{"compound": "NaUF5·H2O", "space_group": "P21/c", "method": "r2SCAN+U", "absolute value of the nuclear quadrupole coupling constant of oxygen [MHz]": 9.02, "highest NQR transition frequency for O [MHz]": 2.46}
{"compound": "Zr3O", "space_group": "R-3c, no. 167", "method": "r2SCAN", "absolute value of the nuclear quadrupole coupling constant of oxygen [MHz]": 0.147, "highest NQR transition frequency for O [MHz]": 0.044}